Ba$_2$Ag$_3$Cd (space group Imm2, #44) was studied in r²SCAN, where its density equals 6.37 g/cm³, its energy above competing phases equals 19 meV/atom, its cohesive energy equals 2.59 eV/atom and its states at Fermi level equals 0.74 per eV per atom.
Within vdW-DF-cx, RbBi (space group P4/mmm, #123) is found to have a density of 6.47 g/cm³ and a states at Fermi level of 0.435 per eV per atom.
In the lab, GeS (Pnma) shows a cohesive energy of 715 kJ/mol, or 3.71 eV per atom (heats of formation). In the lab, GeS (amorphous) shows a density of 3.31 g/cm³. GeS (space group C2/m) was studied in r²SCAN+rVV10, where its density equals 3.67 g/cm³, its energy above competing phases equals 33 meV/atom and its cohesive energy equals 3.84 eV/atom.
BaNd$_2$ZnO$_5$ (space group I4/mcm, #140) was studied in r²SCAN, where its density equals 7.16 g/cm³ and its energy above competing phases equals -24 meV/atom.
ordered In$_{0.5}$Ga$_{0.5}$Te (space group R3m, #160) was studied in r²SCAN, where its density equals 5.27 g/cm³, its energy above competing phases equals 25 meV/atom and its cohesive energy equals 2.88 eV/atom.
Cs2GeCl4 (space group Fmm2) was studied in r²SCAN+rVV10, where its density equals 3.36 g/cm³, its energy above competing phases equals 15 meV/atom and its cohesive energy equals 3.35 eV/atom.
Within r²SCAN, perovskite samarium scandate is found to have a density of 6.37 g/cm³ and an energy above competing phases of -25 meV/atom.
Within r²SCAN, BaCuZnH (space group P4/nmm, #129) is found to have a density of 5.11 g/cm³, a cohesive energy of 2.69 eV/atom and a states at Fermi level of 0.34 per eV per atom.
Within r²SCAN, LaScZr (space group R3m, #160) is found to have a density of 5.56 g/cm³ and a states at Fermi level of 1.448 per eV per atom.
LaAsS (space group Pnma) was studied in r²SCAN, where its density equals 5.67 g/cm³, its energy above competing phases equals -90 meV/atom, its cohesive energy equals 5.15 eV/atom and its states at Fermi level equals 0.00 per eV per atom.
Experimentally, SbSI (Pnma) has a density of 5.33 g/cm³ (308 K, X-ray). Within optB86b-vdW, antimony sulfide iodide (SbSI) (space group C2/m, #12) is found to have a density of 4.82 g/cm³.
CaZn$_4$Al (space group Cmmm, #65) was studied in r²SCAN, where its density equals 5.24 g/cm³, its energy above competing phases equals 11 meV/atom, its cohesive energy equals 2.20 eV/atom and its states at Fermi level equals 0.24 per eV per atom.
Within r²SCAN, MgCuGa (space group P4/nmm, #129) is found to have a density of 5.26 g/cm³, a cohesive energy of 2.95 eV/atom and a states at Fermi level of 0.375 per eV per atom.
In experiments on SiC (phase not stated), the cohesive energy is 1230 kJ/mol (298 K, enthalpy of atomization at 25 C). In experiments on SiC (α, P63mc), the density is 3.2 g/cm³ (ceramic, sintered). Within r²SCAN+rVV10, SiC (space group R-3m) is found to have a density of 1.83 g/cm³, an energy above competing phases of 896 meV/atom and a cohesive energy of 5.69 eV/atom.
Experimentally, InS (Pnnm) has a density of 5.18 g/cm³. Within rev-vdW-DF2, orthorhombic indium monosulfide is found to have a density of 5.15 g/cm³ and an energy above competing phases of -19 meV/atom.
Ti2TcRu (space group P4/mmm) was studied in r²SCAN, where its density equals 8.39 g/cm³, its energy above competing phases equals 0 meV/atom, its cohesive energy equals 6.18 eV/atom and its states at Fermi level equals 0.67 per eV per atom.
SnCl$_3$ (space group P312, #149) was studied in r²SCAN+rVV10, where its density equals 3.46 g/cm³, its energy above competing phases equals 21 meV/atom and its cohesive energy equals 3.03 eV/atom.
Within r²SCAN, Y$_2$Cu$_2$In (space group P4/mbm, #127) is found to have a density of 6.61 g/cm³, an energy above competing phases of -26 meV/atom and a states at Fermi level of 0.77 per eV per atom.
Measurements on Ba2CaTeO6 (Fm-3m) find a density of 6.04 g/cm³ (perovskite-type, X-ray density). double perovskite Ba$_2$CaTeO$_6$ was studied in r²SCAN, where its density equals 6.01 g/cm³, its energy above competing phases equals -93 meV/atom and its cohesive energy equals 5.18 eV/atom.
Within r²SCAN, VFeCo (space group I4mm, #107) is found to have a density of 7.64 g/cm³, an energy above competing phases of 83 meV/atom, a cohesive energy of 4.79 eV/atom and a states at Fermi level of 0.77 per eV per atom.
Within PBEsol, Pd$_8$Pt$_{11}$Zn$_5$ (space group P4/mmm, #123) is found to have a density of 15.88 g/cm³ and a states at Fermi level of 0.93 per eV per atom.
NdRe$_6$Si$_2$ (space group I4/mmm, #139) was studied in PBEsol, where its density equals 15.11 g/cm³ and its states at Fermi level equals 0.52 per eV per atom.
Within rev-vdW-DF2, In$_3$TaTe$_4$ (space group I$\bar{4}$3m, #217) is found to have a density of 6.20 g/cm³ and an energy above competing phases of 126 meV/atom.
Zr$_5$P$_3$Te$_4$ (space group P$\bar{3}$m1, #164) was studied in r²SCAN+rVV10, where its density equals 6.09 g/cm³, its energy above competing phases equals 6 meV/atom, its cohesive energy equals 5.54 eV/atom and its states at Fermi level equals 0.27 per eV per atom.
MoTe$_4$Br (space group P$\bar{1}$, #2) was studied in rev-vdW-DF2, where its density equals 6.28 g/cm³ and its energy above competing phases equals -5 meV/atom.
BaAgH (space group Cmcm, #63) was studied in r²SCAN+rVV10, where its density equals 5.68 g/cm³, its energy above competing phases equals 84 meV/atom, its cohesive energy equals 2.95 eV/atom and its states at Fermi level equals 0.26 per eV per atom.
YZr$_3$S$_6$ (space group C2/m, #12) was studied in r²SCAN, where its density equals 4.28 g/cm³, its cohesive energy equals 5.84 eV/atom and its states at Fermi level equals 0.511 per eV per atom.
Cs$_2$OsO$_4$ (space group P2$_1$/c, #14) was studied in r²SCAN, where its density equals 5.32 g/cm³ and its cohesive energy equals 4.50 eV/atom.
Measurements on AgCl (Fm-3m) find a cohesive energy of 127 kcal/mol. Measurements on AgCl (face centered cubic, Fm-3m) find a density of 5.56 g/cm³. TlI-type silver(I) chloride was studied in r²SCAN, where its density equals 5.83 g/cm³, its energy above competing phases equals 30 meV/atom and its cohesive energy equals 2.70 eV/atom.
Within r²SCAN+rVV10, LiBa$_2$AlS$_4$ (space group P2$_1$/m, #11) is found to have a density of 3.69 g/cm³, an energy above competing phases of -16 meV/atom and a cohesive energy of 4.77 eV/atom.
SrHf$_2$S$_4$ (space group P2/m, #10) was studied in r²SCAN, where its density equals 5.91 g/cm³, its energy above competing phases equals 56 meV/atom, its cohesive energy equals 5.69 eV/atom and its states at Fermi level equals 0.34 per eV per atom.
NaPt$_2$S$_3$ (space group R$\bar{3}$m, #166) was studied in r²SCAN+rVV10, where its density equals 7.02 g/cm³, its energy above competing phases equals 11 meV/atom and its cohesive energy equals 4.47 eV/atom.